| Crystal | Case | Method | Remark | Intensity-weighted mean harmonic frequency [cm^-1] | Harmonic frequency of the deuterated isotopologue (D replacing H) [cm^-1] |
|---|---|---|---|---|---|
| hydroxylated tetragonal SrTiO3(001), SrO-ended, with 3.3 OH that bridge two Sr and 3.3 lattice OH per nm² | band of the bend of OH bonded to two Sr (mixed with the skeletal bend at OH bonded to two Sr and Ti; 5 modes per cell), slab model with a cell area of 1.2 nm² | r2SCAN+rVV10 | such values missed their lab check in r2SCAN+rVV10; the real surface's full reconstruction is left out | 469 | 358 |